When an O atom (bonded to 1 In and 2 Zn at 1.80 to 2.12 Å) in amorphous InGaZnO4 of low density (5.24 g/cm³) (defect-free, quenched sample 6) is calculated with LAK on r²SCAN geometries (remark: such values missed their lab check; a learned potential made the glass; the sign means little, as η is near 1), the C_Q (e²qQ/h) of ¹⁷O is -2.39 MHz.